Simulation summary

Q: What does LAK with a full core hole on r²SCAN geometries give for an O atom (neighbours Ga at 1.97 Å (which has 6 O), In at 2.06 Å (5 O), In at 2.22 Å (6 O), Ga at 2.30 Å (5 O); 2.05 Å from the defect) at an O vacancy (charge +2; the missing O was bonded to 2 In and 1 Ga; nearest metals In at 2.2 Å, In at 2.2 Å, Ga at 2.9 Å, In at 3.1 Å and Ga at 3.2 Å) in amorphous In-Ga oxide (In:Ga = 2:1) (1 eV broadening, energy scale calibrated to ZnO's measured peak) (remark: not checked against measurements; a learned potential made the glass)?
A: The oxygen K-edge photoabsorption cross section at peak 1 of 3 is 0.89 Mb, the O K-edge absorption cross section at the 2nd of 3 peaks is 0.59 Mb and the photoabsorption cross-section σ at the 3rd of 3 O K-edge peaks is 0.69 Mb.

Task: estimate the r²SCAN with half a core hole result for an O atom (neighbours Ga at 1.85 Å (which has 4 O), Ga at 1.87 Å (4 O), In at 2.05 Å (5 O)) in In-Ga-Zn oxide (amorphous, 2:2:1 metal atomic ratio) (quenched sample no. 8, free of defects, convolved with a 1 eV broadening function, energies calibrated on the observed peak of ZnO) (remark: not checked against measurements; a learned potential made the glass).
Answer: oxygen K-edge photoabsorption cross section at peak 1 of 3 0.74 Mb, O K-edge absorption cross section at the 2nd of 3 peaks 1.34 Mb and photoabsorption cross-section σ at the 3rd of 3 O K-edge peaks 0.53 Mb